r2SCAN+rVV10 gives CsKI2 in R-3m a pressure coefficient of the mean refractive index of 39.08 10⁻³ per GPa, a max. stress optical coefficient (SOC) of 25.2 per TPa, a maximum acousto-optic figure of merit M2 for longitudinal waves of 35.17 10⁻¹⁵ s³/kg and a highest value of the Brillouin figure n⁷p²/(ρv) of 271.7 10⁻⁹ m² s/kg.
HSE06 gives MgZr2Te3 in R-3m a calculated electronic band gap of 0.00 eV.
r2SCAN+rVV10 gives Sc15Os5C19 in Cm a spin polarization of the current (negative for minority spin) of 0.00 %, a root-mean-square Fermi speed ⟨v_F²⟩^(1/2) of 2.88 10⁵ m/s, a lowest plasma frequency ωp along any direction of 1.00 eV, a resistivity × mean free path (ρλ) of 32.8 10⁻¹⁶ Ω m², a ρ × λ (best axis) of 13.4 10⁻¹⁶ Ω m² and a resistivity scaling figure of merit ρ0 × λ (worst axis) of 134.8 10⁻¹⁶ Ω m².
r2SCAN predicts that VCoAs in F-43m has a calculated electronic band gap of 0.00 eV.
HSE06 predicts that Sn2Ta2O7 in P21 has a calculated minimum vertical gap between the valence and conduction bands of 3.37 eV.
PBEsol predicts that ScMg7N2 in P-3m1 has a G of 36 GPa and a Young modulus of 89 GPa.
r2SCAN predicts that the (010) surface of ZnMnS2 in Pmc21 has an IP of 6.08 eV.
optB86b-vdW predicts that Ge3SiS8 in P-4 has an E_f of -0.43 eV atom⁻¹.